Simulation summary

According to r2SCAN, TiTaSi<sub>2</sub>As<sub>2</sub> (space group #99) has a permittivity at 633 nm (ε1) of 19 and a permittivity at 633 nm (ε2) of 16.

According to r²SCAN+SOC, InNF (space group #12) has a valence spin splitting of 0.00 meV, a valence spin splitting coefficient α of 0.00 eV Å, a conduction spin splitting of 0.00 meV and a conduction spin splitting coefficient α of 0.00 eV Å.

According to r²SCAN+rVV10, RbHCl (space group #14) has an electron effective mass of 0.93 electron masses.

At the r2SCAN level, Sc<sub>2</sub>Au<sub>2</sub>Zn (space group #127) shows a mean Bader basin volume (Sc) of 11.1 Å³, a mean Bader basin volume (Au) of 27.3 Å³ and a mean Bader basin volume (Zn) of 20.2 Å³.

At the r²SCAN+rVV10 level, C22H34Co2N2O20 (space group P-1) shows a distance to the next valence band of its spin of 0.11 eV and a distance to the valence top of the other spin of 0.71 eV.

According to r2SCAN, Sc<sub>4</sub>HfRh<sub>5</sub> (space group #123) has an interband ε2 (3 eV) of 6.8 and an interband ε2 (5 eV) of 13.

According to r2SCAN, CaAu<sub>2</sub>Zn<sub>2</sub> (space group #139) has a nearest neighbours (Au–Zn) of 2.62 Å and a nearest neighbours (Ca–Au) of 3.18 Å.

At the r2SCAN level, Rb<sub>2</sub>Rh<sub>3</sub>S<sub>4</sub> (space group #69) shows a bulk modulus of 28 GPa.